| Formula | Symmetry | Case | Method | Remark | Result |
|---|---|---|---|---|---|
| In₂AuCa | Cmcm | dilute Zn impurity | DFT (r2SCAN) | it replaces In | solution energy referenced to the solute chemical potential at saturation 0.17 eV; ΔV -6.8 Å³ per solute atom |
| Nb₂SrBa₃O₉(011̄1) surface | P3̄m1 | terminated by Ba over O, from the bulk band edges | DFT (r2SCAN) | - | E_vac − E_CBM 0.61 eV |